First-principles data

Within rSCAN, the CaMg$_2$Sb$_2$(10$\bar{1}$1) surface in P$\bar{3}$m1 (17.7 Å film) is found to have a conduction band minimum below the vacuum level of 4.06 eV.
Within SCAN, a 2D slab of WMoS$_2$Te$_2$ in Cm (2 layers) is found to have a conduction band minimum below the vacuum level of 3.91 eV.